Simulation summary

- SrMg₂Ga₂N₄ [Cm]: r²SCAN elastic stiffness constant C46 -2.0 GPa
- Ag₃Ga₃SiSe₈ [P4̄]: r2SCAN+rVV10 and r2SCAN elastic stiffness constant C11 69.9 GPa, elastic stiffness constant C12 38.2 GPa, elastic stiffness constant C13 44.8 GPa, elastic stiffness constant C33 60.0 GPa, elastic stiffness constant C44 19.9 GPa, elastic stiffness constant C66 22.7 GPa
- C8H8Br2CoN4 [I4122]: r2SCAN+rVV10 and HSE06 elastic stiffness constant C11 29.2 GPa, elastic stiffness constant C12 9.7 GPa, elastic stiffness constant C13 21.8 GPa, elastic stiffness constant C33 56.5 GPa, elastic stiffness constant C44 13.1 GPa, elastic stiffness constant C66 8.2 GPa
- AsSeS [P2₁]: r2SCAN+rVV10 and r2SCAN elastic stiffness constant C11 23.9 GPa, elastic stiffness constant C12 8.3 GPa, elastic stiffness constant C13 9.4 GPa, elastic stiffness constant C22 19.4 GPa, elastic stiffness constant C23 8.7 GPa, elastic stiffness constant C33 21.4 GPa